Ni2PtPdGeSi (space group P4mm, No. 99)
functional: MACE-MPA-0 (machine-learned potential)
highest zone-centre vibration of the computed cell: 393.7 cm⁻¹
energy of mixing from Pt2Ni2GeSi and Pd2Ni2GeSi in the P4mm structure: -11.70 meV/atom

K2H2TeS (space group Cm, No. 8)
functional: PET-MAD-S 1.6+D3(BJ) (machine-learned potential)
highest zone-centre vibration of the computed cell: 4293 cm⁻¹

Ba3Br5Cl (space group Amm2)
functional: r²SCAN+D3(BJ)-ATM
highest zone-centre vibration of the computed cell: 148.4 cm⁻¹
energy of mixing from BaBr2 and BaCl2 in the P-62m structure: 21.31 meV/atom

Al4PtPd (space group P4/mmm, No. 123)
functional: DFT-PBEsol
highest zone-centre vibration of the computed cell: 322.7 cm⁻¹
energy of mixing from PdAl2 and PtAl2 in the Fm-3m structure: 1.764 meV/atom

SrBaCs2Cl6 (space group P4/m, No. 83)
functional: PBEsol+D3
highest zone-centre vibration of the computed cell: 238.0 cm⁻¹

V2TiC2N (space group C2, No. 5)
functional: PET-OMAD-S (machine-learned potential)
highest zone-centre vibration of the computed cell: 709.5 cm⁻¹
energy of mixing from Ti3C2N and V3C2N in the Immm structure: 11.40 meV/atom

germanium ditelluride (space group Pbcn, No. 60)
functional: DFT-PBEsol
highest zone-centre vibration of the computed cell: 155.0 cm⁻¹

LiNaCs2Se2 (space group P-4m2, No. 115)
functional: DFT-PBEsol
highest zone-centre vibration of the computed cell: 276.4 cm⁻¹
energy of mixing from CsNaSe and CsLiSe in the P4/nmm structure: 22.41 meV/atom

Al2Co (space group Fm-3m, No. 225)
functional: DFT-r2SCAN
highest zone-centre vibration of the computed cell: 340.1 cm⁻¹
Poisson's ratio (Hill average): 0.315
longitudinal speed of sound in a polycrystal: 6.832 km/s
transverse speed of sound in a polycrystal: 3.548 km/s
elastic Debye temperature: 482.7 K

germanium(IV) sulfide (space group Ibam, No. 72)
functional: DFT-PBEsol
highest zone-centre vibration of the computed cell: 444.9 cm⁻¹

NbRu3Si2 (space group P4/mmm)
functional: SevenNet-l3i5 (machine-learned potential)
highest zone-centre vibration of the computed cell: 358.9 cm⁻¹

Ag3NaBr3I (space group P4/mmm, No. 123)
functional: vdW-DF-cx
highest zone-centre vibration of the computed cell: 225.2 cm⁻¹

SrBa3AsSbBr2 (space group Pm, No. 6)
functional: DFT-r2SCAN
highest zone-centre vibration of the computed cell: 140.5 cm⁻¹
energy of mixing from Sr4AsSbBr2 and Ba4AsSbBr2 in the P2/m structure: 8.329 meV/atom

Zr2PbCaO6 (space group Imm2, No. 44)
functional: DFT-HSE06
highest zone-centre vibration of the computed cell: 790.9 cm⁻¹

In3AlAs2P2 (space group Pmm2)
functional: PET-OMAD-S (machine-learned potential)
highest zone-centre vibration of the computed cell: 390.4 cm⁻¹
energy of mixing from In3AlP4 and In3AlAs4 in the Pmm2 structure: 2.990 meV/atom

strontium triarsenide (space group C2/m, No. 12)
functional: SevenNet-l3i5 (machine-learned potential)
highest zone-centre vibration of the computed cell: 217.4 cm⁻¹